Calculated properties

| compound | space group | method | calculated minimum direct band gap [eV] |
|---|---|---|---|
| monoclinic ordered Al0.25In0.75Br3 | C2, monoclinic | optB88-vdW | 2.761 |